| formula | symmetry | system | theory | lattice parameter a [Å] | c-axis lattice parameter [Å] | average of the 12 shortest interatomic distances from the doping site [Å] | ΔV/V (per-atom volumes) [%] |
|---|---|---|---|---|---|---|---|
| Ti4AuZn | P4/mmm | Nb substituting for Ti (next to 8 Ti and 4 Zn), 1 in 16 | DFT-r2SCAN | 3.055 | 10.63 | 2.902 | 0.248 |